DFT results

Crystal; Space group; Method; vt (polycrystal) [km s⁻¹]; Debye temperature (elastic) [K]
Y6AsPSb4; Cmmm; PBEsol; 2.691; 297.7
NaLiRa2Ag2As4; C222; r²SCAN; 2.124; 241.0